DFT (r2SCAN) predicts that monolayer HfOI2 in the NbOI2 structure (in a form with no polar shift, on the polar form's lattice) (remark: not checked against measurements; it has no polar well) has an E − E_polar of 0.0 meV per 8-atom cell.

DFT (LDA) predicts that an NbOI2-type monolayer of NbOFCl (F above, Cl below) (in a form with no polar shift, on the polar form's lattice) (remark: not checked against measurements; it has no polar well) has an E − E_polar of -0.01 meV per 8-atom cell.